Calculated properties

formula	space group	case	theory	remark	result
tetragonal Cs2TaOI4Br	No. 107	-	OFR2	doubtful	directionally averaged hole effective mass (harmonic mean) 0.755 m_e
orthorhombic CdZn4Se4Te	No. 44	under 1 GPa pressure	r2SCAN	-	volume per atom 25 Å³ per atom
Cu2HgSnSeS2Te	Cm	-	PET-MAD-S 1.6 (machine-learned potential)	-	G_Hill 19.11 GPa; Hill Young's modulus EH 51.72 GPa; max. Γ phonon freq. (computed cell) 291.4 cm⁻¹; E_mix (ref. Cu2HgSnSe3Te and Cu2HgSnS3Te, both Cm) 6.616 meV atom⁻¹; ν_VRH 0.353; speed of sound (longitudinal, polycrystalline) 3.704 km s⁻¹
tetragonal HfRh4Zn2Al	No. 123	-	PBEsol	without LO-TO splitting	highest phonon wavenumber at q = 0 (without LO–TO splitting) 308 cm⁻¹